Simulation summary

- Zr2Ta2FeCo in P42_12, 1:1 superlattice: LDA DOS within ~0.4 eV of EF 1.178 states/eV per atom
- IrCd4 in Ccce: WC DOS within ~0.4 eV of EF 0.448 states/eV per atom
- Cr4Ga in I4/m: r²SCAN-L DOS within ~0.4 eV of EF 0.694 states/eV per atom
- Sc6Ru4FeCo in Pmma, 2 + 2 superlattice: PBEsol DOS within ~0.4 eV of EF 0.900 states/eV per atom, spin polarization ratio near the Fermi energy -26.81 %, largest local magnetic moment (spin contribution) 1.809 Bohr magnetons
- CuAl2-type Ta2Ni: r2SCAN DOS within ~0.4 eV of EF 0.849 states/eV per atom
- PdNiSi in P4/nmm: N12 DOS within ~0.4 eV of EF 0.194 states/eV per atom
- La2FeIrPd2Sb4 in P4mm, 1:1 superlattice: WC DOS within ~0.4 eV of EF 0.648 states/eV per atom
- VCoGe2 in P4/nmm: HSE06 DOS within ~0.4 eV of EF 0.420 states/eV per atom
- In3Ga3As2Sb4 in C222, 1:1 superlattice: r2SCAN DOS within ~0.4 eV of EF 0.373 states/eV per atom
- ZrRu2Si2 in I4/mmm: vdW-DF DOS within ~0.4 eV of EF 0.439 states/eV per atom
- Pt2AgGa in P4/mmm: r2SCAN DOS within ~0.4 eV of EF 0.234 states/eV per atom
- ZrTl6 in Fm-3m: WC DOS within ~0.4 eV of EF 0.548 states/eV per atom
- Cr2Rh in Fd-3m: PBEsol DOS within ~0.4 eV of EF 0.893 states/eV per atom
- TaTe2 in P-6m2: HSE06+D3(BJ) DOS within ~0.4 eV of EF 0.611 states/eV per atom
- LuIrAl2 in Cmcm: PBEsol DOS within ~0.4 eV of EF 0.529 states/eV per atom
- Ni6CuAu in P2/c, 2:2 superlattice: LDA DOS within ~0.4 eV of EF 1.468 states/eV per atom, spin polarization ratio near the Fermi energy -51.17 %
- HfAuGeSi in P4/nmm: MN15-L DOS within ~0.4 eV of EF 0.378 states/eV per atom
- Hf2Sn in I4/mcm: r2SCAN DOS within ~0.4 eV of EF 0.393 states/eV per atom
- FeNiPd3Au in Pmmm, 1:1 superlattice: PBEsol DOS within ~0.4 eV of EF 0.918 states/eV per atom, spin polarization ratio near the Fermi energy -47.99 %, largest local magnetic moment (spin contribution) 3.170 Bohr magnetons
- HgCu2SbSe2S2 in Cm, 2 + 2 superlattice: r2SCAN (remark: doubtful: the average over energy may be far from the value at the Fermi level itself, and can even change the other way) DOS within ~0.4 eV of EF 0.354 states/eV per atom
- Ti3Si in Pmmn: AM05 (remark: doubtful: the average over energy may be far from the value at the Fermi level itself, and can even change the other way) DOS within ~0.4 eV of EF 0.922 states/eV per atom
- CuNi in P-6m2, 1:1 superlattice: HSE06 DOS within ~0.4 eV of EF 0.454 states/eV per atom
- PtPdSi in P4/nmm: vdW-DF3-opt2 DOS within ~0.4 eV of EF 0.227 states/eV per atom
- Hf6Ge2N in P-31m: HSE06 DOS within ~0.4 eV of EF 0.538 states/eV per atom